Computed values

| Compound | Case | Theory | Remark | (+1/0) charge transition level above the VBM of orthorhombic Hf0.5Zr0.5O2 [eV] |
|---|---|---|---|---|
| an O vacancy near the interface of orthorhombic Hf0.5Zr0.5O2(100) on amorphous Al2O3 | 0.1 Å into the amorphous Al2O3 from interface 2, at a site bonded to 2 Al + 1 Hf + 1 Zr | TASK | one site in one model; a metastable level in HSE06; the same calculation in HSE06 missed its lab check | 3.90 |